Calculated properties

compound  space group  case  theory  average DOS within approximately ±0.4 eV of the Fermi level [states/eV per atom]
Ru2Al3  I4/mmm, No. 139  substitutional Pt on the Al site (next to 6 Al and 8 Ru), 16.7% Pt doping  LDA (VWN)  0.435
Zr3GaN2  P63/mmc  C substituting for N, 1 in 12  GGA-PBEsol  0.437
Y4SiSbTe2  P2/m, No. 10  substitutional P on the Te site (site 2 of 2), 8.33% P doping  GGA-PBEsol  0.262
Ca5As3  P6_3/mcm, No. 193  -  TM  0.256
CoAuSn6  R-3, No. 148  substitutional Al on the Co site, 1 in every 4 substituted  r²SCAN+rVV10  0.426
Zr3O  R-3c  Pb substituting for Zr, 1 in 24  r²SCAN+SOC  0.577
Ba2WAlO6  I4/mmm, No. 139  neutral O vacancy, 30-atom supercell  BEEF-vdW  0.493
TiPd5Sb  P4/mmm  neutral Pd vacancy (10-fold site), 28-atom cell  HSEsol  0.361